At the DFT (r2SCAN) level, the (001) surface of ScPdIn2 (Cmcm, #63) (film thickness 10.9 Å) shows a DOS within ~0.2 eV of EF of 0.569 states/eV per atom.